Computed values

Cd4InO5 in I4/m / DFT-PBEsol / elastic shear modulus 43 GPa / elastic modulus 116 GPa